When neutral Va(Li) in Li₂VO₂ [C2/m] (30 atoms/cell) is calculated with PBEsol (remark: doubtful: the cells may differ in a second way, such as a distortion that only some of them made, so their differences needn't come from the stated change), the computed maximum bandgap in the neighbourhood of the Fermi energy is 0.349 eV.

We ran PBE+D3(BJ) on Pb(In) (next to 1 In and 3 Se) in In₃GaTe₂Se₂ [P3m1] (1 out of 12) (remark: doubtful: the moment doesn't fit the electron count, so bands are partly filled on this k-mesh) and found that its total spin magnetic moment of the cell is 0.556 μB and its maximum local spin moment is 0.074 μB.